First-principles data

Within r2SCAN+rVV10, Be₂Sn₂As₃P (C2) is found to have a magnetic moment of 0.00 μB/atom.
Ba3CrSe5 (P63/mcm) was studied in r2SCAN+U, where its magnetic moment equals 0.00 μB/atom.
Within r2SCAN, Sc4ZnAl3 (Im-3m) is found to have a magnetic moment of 0.00 μB/atom.
the barium strontium titanium oxide BaSrTi₂O₆ (P4/mmm) was studied in r2SCANh, where its magnetic moment equals 0.00 μB/atom.